DFT results

crystal; symmetry; system; method; remark; result
surface reaction AlH2(ads) + NiCl2(ads) → AlH2Cl(ads) + NiCl(ads) on Al-terminated NiAl(100); -; -; r2SCAN+rVV10//rev-vdW-DF2; this method puts whole depositions too far uphill; reaction energy relative to isolated adsorbed species, without coadsorbate interactions 0.09 eV
arsenic-doped ZnSe (F-43m) with a dopant concentration of 6.9×10²⁰ atoms/cm³ (3.12% of the selenium replaced); -; periodic array of neutral dopants, at the undoped r2SCAN lattice, no spin-orbit coupling; LAK on r2SCAN geometries; the same calculation in HSE06 missed its lab check; calculated energy gap change due to doping, between the band edges of host character -0.128 eV
fluorinated β-Ga2O3(010), with 11.6 F per nm²; -; reaction Ga(dmae)2* + F* + Hdmae(g) → Ga(dmae)3* + HF(g) (dmae = 2-dimethylaminoethoxide) at a top Ga atom (originally bonded to 3 F and 2 O), 1.37 nm² cell; RPBE//r2SCAN+rVV10; "not checked against measurements; a state may be metastable; crowded by its periodic images; the surface is metastable, as it has a lower form"; ligand-uptake reaction energy 1.46 eV
gas-phase dissociation Y(NMe2)3⁺ → Y(NMe2)2⁺ + NMe2; -; -; ωB97M-V//ωB97X-D3(BJ); not checked against measurements; dissociation energy at 0 K 1.83 eV
ordered Hf0.5Zr0.5O2; P2_1, No. 4; silver atom occupying a zirconium lattice site, an ordered alloy; r²SCAN; the spin is unsure; "unpaired electron count at charge +1 0.0; unpaired electron count at charge 0 1; unpaired electron count at charge -1 0.0; unpaired electron count at charge -2 1; unpaired electron count at charge -3 0.0; μ_Ag in the PAW sphere at defect charge state q = 0 0.20 Bohr magnetons"
AlN(10-10), with one F on each top Al and one H on each top N; -; "surface F atom (bonded to B of the adsorbate; 1.1 Å above the adsorbate-free surface's top heavy atom) beside reacted BCl3 (split into BCl2F (with F from the slab, with no bond to the surface) and Cl (on Al)), coverage 1.08 per nm²"; r2SCAN ΔSCF on r2SCAN+rVV10 geometries; "its lab check passed, but had no case like this; other products may be lower"; F 1s BE (vs. E_vac of the adsorbate-free surface, one-point calibration to experiment) 693.38 eV
elemental silicon (Si); Fd-3m, No. 227; Pt_i at the core of the undissociated 60° dislocation, Burgers vector 1/2⟨110⟩, line along ⟨110⟩, glide plane (111), core structure: glide set, with a 5/7 ring and its core atoms paired along the line, one defect per 15.4 Å of line; dielectric-dependent r2SCAN hybrid on r2SCAN geometries; the same calculation in r2SCAN missed its lab check; Eb to the dislocation (q = 0, Eb > 0 attractive) 1.44 eV
amorphous 4:1:1 indium-gallium-zinc oxide; -; "In atom (with a share of the trapped electrons; neighbours O at 2.07, 2.21, 2.21, 2.38 and 2.42 Å; nearest metal Ga at 2.86 Å; 1.81 Å from the defect) at an O vacancy with one H 3.7 Å away (charge -1; as H on metal; the missing O was bonded to 4 In; the metals nearest to the vacant site are Ga at 1.7 Å, In at 1.7 Å, In at 1.8 Å, In at 3.2 Å and Zn at 3.6 Å)"; HSE06 on r2SCAN geometries; "such values missed their lab check, which had only other elements; a learned potential made the glass; it may ionize in a larger cell; metals trap two of the electrons, and in HSE06 such forms are almost never as stable as charge +1; the sign means little, as η is near 1"; "¹¹⁵In nuclear quadrupole coupling constant (C_Q) -139 MHz; electric field gradient asymmetry parameter 0.92"
2H-MoTe2 (space group P63/mmc) with C replacing 2.08% of the Te atoms (5.4×10²⁰ cm⁻³); -; bulk layered crystal, periodic array of neutral dopants, at the undoped r2SCAN+rVV10 lattice, no spin-orbit coupling; TASK on r2SCAN+rVV10 geometries; not checked against measurements; "calculated center of gravity of the in-gap impurity band relative to the valence-band maximum 0.89 eV; calculated E_bottom(in-gap impurity band) − EV 0.85 eV; calculated maximum energy of the in-gap impurity band (IB), referenced to Ev 0.96 eV; fractional occupation of the impurity band in the band gap 0.0 %; C character of the in-gap impurity band 9 %; proportion of the impurity-induced gap states on the carbon atom's nearest neighbours 11 %"
H interstitial defect in amorphous SnO2; -; 156-atom sample no. 1; HISS + transition-state theory with r2SCAN prefactors; "a learned potential made the glass; the activation energy is too high, to judge by measurements on In-Ga-Zn oxides"; "effective activation energy of defect diffusion, charge state +1, 100 to 400 °C 1.23 eV; log10 of the diffusion pre-exponential factor D0 in cm²/s, charge state +1, 100 to 400 °C -2.0"
corundum (aluminum(III) oxide); -; gold atom occupying an aluminum lattice site, charge -1, spin 1/2, about C1 symmetry, nucleus: O with 3 Al at 1.81 to 1.93 Å and 1 Au at 2.05 Å, 2.05 Å from the atom with the most spin; r2SCAN on HSE06 geometries; in a test radical the isotropic part was over 25% off the all-electron value; "isotropic ¹⁷O HFCC -48.2 MHz; ¹⁷O dipolar hyperfine coupling T (A∥ = a_iso + 2T) -20.5 MHz"
rutile germanium(IV) oxide; P4_2/mnm, No. 136; iridium atom occupying a germanium lattice site, net spin 2 μB at charge +1 and 1 μB at charge 0; HISS; -; "configuration-coordinate difference ΔQ between the q = +1 and q = 0 equilibrium geometries 0.88 amu^½ Å; largest atomic displacement between the +1 and 0 charge states 0.04 Å"